Calculated properties

Formula, Case, Functional, Remark, Average bond length for the stretching mode [Å], Cartesian spring constant between the bonded atoms along the internuclear axis [eV/Å²], Proportion of the band due to the named motion [%]
"InGaZnO₄ (amorphous, surface OH: 6.9 nm⁻²)", "band of the Ga-O stretch of OH bonded to Ga (mixed with the bend of OH bonded to two Zn; the lower in wavenumber of 2 such; 2 modes per cell) at the reacting site before the step O-H* + HfCl4 → O-HfCl3* + HCl, 1.2 nm² per periodic cell", r²SCAN+rVV10, "one small patch, and a learned potential made the glass", 1.824, 16.5, 49